- wurtzite-structure ZnO with 12.5% cation-site occupancy by scandium and 6.25% charge-compensating metal-site vacancies, stress-free, one quasi-random Zn39Sc6O48 cell: r2SCAN+rVV10 (remark: not checked against measurements) static dielectric constant perpendicular to c at fixed strain 8.63, ε_zz (static, z ∥ c) at constant strain 11.33
- wurtzite ZnO with 16.7% Li and 16.7% Ga on the cation sublattice, stress-free, one quasi-random Zn32Li8Ga8O48 cell: PBEsol (remark: not checked against measurements) static dielectric constant perpendicular to c at fixed strain 9.79, ε_zz (static, z ∥ c) at constant strain 10.55
- wurtzite ZnO with Ce on 4.17% of the cation sites and compensating vacancies on 4.17% of the cation sites, stress-free, one quasi-random Zn44Ce2O48 cell: r2SCAN (remark: not checked against measurements) static dielectric constant perpendicular to c at fixed strain 10.46, ε_zz (static, z ∥ c) at constant strain 11.19